{"formula": "aqueous cleavage of the Si-O bond of Si(OH)3-OB(OH)2 (a cluster model of borosilicate glass) by HO2⁻ (keeping its O-O bond)", "case": "1 M etchant, 3 more waters treated explicitly, associative channel", "xc": "ωB97M-V/SMD//B3LYP-D4", "remark": "this method missed its lab check; the change with temperature is unreliable", "effective activation Gibbs energy at 80 °C (maximum rise above the lowest preceding minimum, reactants included) [kJ/mol]": 51.5, "log10 k (Eyring, per bond, k in s⁻¹, 80 °C, 1 M etchant)": 5.2}